First-principles data

SnZnHf4C2 (P-6m2) was studied in HSE06 (remark: doubtful: it includes the strain energy of another functional's geometry), where its formation enthalpy equals -0.74 eV per atom.
Within PET-OMat-S (machine-learned potential), ordered Ta2.5Nb0.5C2 (P4/m) is found to have a formation enthalpy of -0.15 eV per atom.